Computed values

According to PET-MAD-S 1.6 (machine-learned potential), Zn_Al (site 5 of 5) in Ni₂Al₉ (P2₁/c, No. 14) (on 1 of 36 sublattice sites) has a substitution energy of 0.18 eV.